Calculated properties

Formula & Space group & System & Theory & Remark & Substitution energy [eV] \\
\hline
GeBi4Te7 & P-3m1, trigonal & substitutional Sc impurity at the Bi site (site 2 of 2), substituted fraction x = 1/12 & MS0 & doubtful: it includes the strain energy of another functional's geometry & -2.68 \\
laitakarite (Bi4Se3) & - & substitutional Lu impurity at the Bi site (3-fold site), substituted fraction x = 1/16 & BEEF-vdW & - & -0.47 \\